{"formula": "BaSr2Hf3O9", "sg": "P-3m1, no. 164", "xc": "r²SCAN", "cell volume per atom [Å³ per atom]": 14.2}
{"formula": "PbCdS2", "sg": "Cm", "case": "at 0.5 GPa", "xc": "B3PW91", "theoretical band gap E_g [eV]": 0.71}
{"formula": "Ba3In2O3Te3", "sg": "Imm2", "xc": "MACE-MPA-0 (machine-learned potential)", "cell volume per atom [Å³ per atom]": 30.3}
{"formula": "Ga2ScN3", "sg": "P3m1, no. 156", "xc": "HSE06", "theoretical E_g (direct) [eV]": 3.289}
{"formula": "PdTeSe", "sg": "P3m1, no. 156", "case": "(0001) plane strained biaxially by +3%", "xc": "LDA", "DOS within ~0.2 eV of E_F [states/eV per atom]": 0.452}
{"formula": "ordered Ta1.5Nb0.5O5", "sg": "Pmm2, no. 25", "case": "(001) plane strained biaxially by +1%", "xc": "PET-MAD-S 1.6 (machine-learned potential)", "E_strain [meV/atom]": 2.802, "mean in-plane stress σ_∥ (positive = tensile) [GPa]": 3.580}
{"formula": "Pb2RuNbO6", "sg": "P4/mbm", "xc": "PBE", "magnetic moment [μ_B/atom]": 0.10}
{"formula": "alpha-tungstic oxide", "sg": "P4/ncc, no. 130", "xc": "HSE06@PBE", "theoretical band gap E_g [eV]": 2.75, "experimental value": "WO3 (phase not stated): band gap = 2.7 eV (indirect, approximate)"}
{"formula": "NiCu3", "sg": "R-3m, no. 166", "case": "(0001) plane strained biaxially by +0.5%", "xc": "PBE", "a [Å]": 2.547, "cell length c [Å]": 24.85, "D_calc [g/cc]": 8.895, "mean NN distance [Å]": 2.525, "minimum first-shell coordination distance d_min of Cu [Å]": 2.518, "distance from copper to the furthest atom in its first coordination sphere [Å]": 2.563}
{"formula": "WZ aluminium arsenide", "xc": "PET-OMAD-S+D3(BJ) (machine-learned potential)", "bulk modulus K [GPa]": 70, "experimental value": "AlAs (zincblende, F-43m): bulk modulus = 77 GPa"}
{"formula": "Ta4VN5", "sg": "P-6m2, no. 187", "case": "(0001) plane strained biaxially by +1.6%", "xc": "PBEsol", "cell volume per atom [Å³ per atom]": 10.5}
{"formula": "ordered In0.5Ga1.5O3", "sg": "Cm, no. 8", "case": "(001) plane strained biaxially by +1.5%", "xc": "SevenNet-0 (machine-learned potential)", "E_strain [meV/atom]": 4.327, "mean in-plane stress σ_∥ (positive = tensile) [GPa]": 3.840}